Simulation summary

When SnGe2Si5 [Pmm2] (-3.6% equibiaxial strain in (100), other strain components zero) is calculated with hybrid DFT (HSE06), the calculated min. direct gap is 0.345 eV.
We ran SevenNet-l3i5+D3(BJ) (machine-learned potential) on YCd2AsO6 [R3] and found that its bulk modulus B is 154 GPa.
When intermetallic VWIrPt [Pmmm] is calculated with DFT (PBEsol), the electronic DOS in a window of about ±0.2 eV centered on the Fermi energy is 0.530 states/eV per atom, the mean carrier speed at the Fermi energy is 5.700 10⁵ m/s, the VRH shear modulus G is 182.0 GPa, the E_VRH is 458.8 GPa, the direction-averaged ωp is 6.145 eV and the product of resistivity and electron mean free path, averaged over directions is 8.595 10⁻¹⁶ Ω m².
When rubidium barium arsenide (RbBaAs) [F-43m] is calculated with DFT (PBEsol), the bulk modulus B is 23 GPa.